DFT results

Crystal & Space group & System & Functional & Electron affinity (EA) [eV] \\
\hline
ordered Cd0.75Zn0.25S0.5Se0.5 & No. 8 & (010) surface plane, 4.1 Å thin film & GGA-PBEsol & 3.68 \\